[HSE] Ga vacancy near the interface of Si₃N₄ on polar Al₀.₂₅Ga₀.₇₅N, depth 3.2 Å in Al₀.₂₅Ga₀.₇₅N from interface 1 between metal-polar (0001) Al₀.₂₅Ga₀.₇₅N and Si₃N₄ (remark: one site in one model; the defect moves or rebonds away from this site; this method missed its lab check): ε(+4/+3) − E_VBM, Al₀.₂₅Ga₀.₇₅N = 0.16 eV, ε(+3/0) − E_VBM, Al₀.₂₅Ga₀.₇₅N = 0.99 eV
[HISS] Al at the Si site near the SiO₂-on-Al₀.₂₅Ga₀.₇₅N polar-face interfaces, 5.9 Å into amorphous SiO₂ from interface 1 (metal-polar Al₀.₂₅Ga₀.₇₅N(0001)/SiO₂), site bonded to 4 O (remark: one site in one model; the same calculation in HSE06 missed its lab check): ε(0/-1) − E_VBM, Al₀.₂₅Ga₀.₇₅N = 0.96 eV
[HISS] near-interface H interstitial at Al₂O₃ on Al₀.₂₅Ga₀.₇₅N(0001), 4.8 Å inside the amorphous Al₂O₃ from interface 1, where it meets the Ga face (0001) of Al₀.₂₅Ga₀.₇₅N, charge +1 geometry bonded to 1 O, charge -1 geometry bonded to 1 Al (remark: one site in one model; one charge is only metastable; the H stays a proton, with its electrons on the stack's own atoms; the same calculation in HSE06 missed its lab check): ε(+1/0) − E_VBM, Al₀.₂₅Ga₀.₇₅N = 5.25 eV